Simulation summary

Formula & System & Functional & Remark & Result \\
\hline
amorphous In-Ga mixed oxide with a molar In-to-Ga ratio of 1:1 & O atom (bonded to 3 In and 1 Ga; 3.32 Å from the defect) at an O vacancy with one H 2.1 Å away (charge -1; as H on metal; the missing O was bonded to 1 In and 2 Ga; the metals nearest to the vacant site are Ga at 1.4 Å, In at 1.7 Å, Ga at 2.5 Å, Ga at 3.4 Å and Ga at 3.4 Å) & r2SCAN meta-GGA & such values missed their lab check; a learned potential made the glass; the structure isn't a minimum in HSE06; metals trap two of the electrons, and in HSE06 such forms are almost never as stable as charge +1 & ¹⁷O quadrupolar coupling constant C_Q -3.74 MHz; EFG asymmetry parameter η 0.43 \\
amorphous Y$_2$Si$_2$O$_7$ network & reaction Y-O + NH3 → Y-NH2 + H-O of one molecule with one Y-O bond, one representative site: d(Y–O) = 2.3 Å, attacked Y neighbors 7 O, leaving O neighbors 1 Si + 3 Y, ∠Y–O–X = 98°, 105°, 129° from this bond & r2SCAN+rVV10 & this method missed its lab check on reaction energies; a learned potential made the glass; other bonds change too; the search is unsure in glasses with a metal; the attacked bond doesn't fully break & product-state energy with the free molecule plus empty glass as the zero of energy (negative = more stable) 1.87 eV \\
bare monoclinic ZrO2(-111) & Cl atom (in Cl3Si; bonded to Si, and to Zr of the surface; Cl-Si 2.13 Å, Cl-surface Zr 3.11 Å) of the adsorbed product of the step SiCl3* → SiCl2* + Cl* (earlier: Si2Cl6 dissociates at its bond to SiCl3; SiCl3 = trichlorosilyl), coverage 0.75 per nm² & HSE06 ΔSCF on r2SCAN+rVV10 geometries & its lab check passed, but had no case like this; the product may have lower forms & Cl 2p3/2 binding energy (referenced to the vacuum level of the adsorbate-free surface, calibrated to one measured line) 203.74 eV \\
cleavage of the Si–N bond of the silicon nitride cluster model SiF$_3$-N(SiH$_3$)$_2$ by HF in aqueous solution & no further explicit waters, etchant at 1 mol/L, associative path & PBE0-D3(BJ)/SMD//B3LYP-D4 & this method missed its lab check & ΔG(separated reactants → reactant complex) at 25 °C 22.9 kJ/mol; G$_{rel}$ of the Si–F bond-forming, H-transfer transition state TS1 (25 °C, zero at separated reactants) 93.2 kJ/mol; ΔG of the adduct intermediate with respect to the separate reactants at 25 °C -19.2 kJ/mol; relative free energy of TS2 at 25 °C (Si-N cleavage, separated reactants taken as zero) -10.4 kJ/mol; G(product complex) − G(separated reactants) at 25 °C -14.8 kJ/mol \\